Calculated properties

MACE-MPA-0 (machine-learned potential) predicts that a neutral nickel monovacancy in tetragonal Fe2Co2PtNi (P4mm) (vs. pure elements, 24 atoms/cell) has a formation energy of 1.0 eV.
PBE+rVV10L predicts that an isolated sheet of hexagonal ReSTe (P6_3mc) (1 layer thick) (remark: doubtful) has a vacuum work function of 3.9 eV.
r²SCAN+rVV10 predicts that a (10-10)-oriented δ′-NbN surface (P6_3/mmc) (7.8 Å thin film) has a vacuum work function of 3.8 eV. Experiment gives NbN (phase not stated) a work function of 3.92 eV.
PBE+U gives a (11-20)-oriented trigonal MgZnSSe surface (P3m1) (8.1 Å thin film) an electron affinity of 3.5 eV.
DFT (LDA) gives monoclinic Ca2SnP2Cl2 (Pm) a bulk modulus K of 36 GPa.
optB88-vdW gives hexagonal ZrWC2 (P-6m2) a density of electronic states g(E) within roughly 0.2 eV on either side of the Fermi level of 0.630 states/eV per atom and a ⟨v_F⟩ of 3.110 10⁵ m/s.
DFT-PBEsol gives a slab model of the (10-10) surface of SnCu (≈7 Å thick, Sn → Al substitution at the outermost Sn sites) a nearest-neighbor distance averaged over all atoms of 2.475 angstrom, a vertical distance between the top and bottom atoms of 4.423 angstrom and a substituent–host NN distance in the slab of 2.442 angstrom.
DFT-PBE gives a (100)-oriented tetragonal LaRhGe3 surface (I4mm) (8.9 Å thin film) a density of electronic states g(E) within roughly 0.2 eV on either side of the Fermi level of 0.505 states/eV per atom.
DFT-PBE predicts that Ta2NbN3 (Amm2) has a density of electronic states g(E) within roughly 0.2 eV on either side of the Fermi level of 0.052 states/eV per atom.
DFT-PBE gives orthorhombic ordered Al0.5Ga0.5Sb (C222) a calculated energy gap of 0.0 eV.
DFT-PBE gives a (11-20)-oriented rhombohedral ordered GaAs0.5Sb0.5 surface (R3m) (6.3 Å thin film) a valence band maximum below the vacuum level of 4.8 eV.
DFT-PBEsol gives substitutional phosphorus on the sulfur site in tetragonal ordered Ta2Se0.5S0.5 (P4mm) (1/4 substitution) an energy of substitution of 0.1 eV.